{"compound": "monoclinic CoFe2Cu2", "space_group": "P2/m", "method": "MS-B86bl", "remark": "doubtful: it includes the strain energy of another functional's geometry", "mixing energy relative to CoCu4 and CoFe4 in the R-3m structure [meV per atom]": -15.42}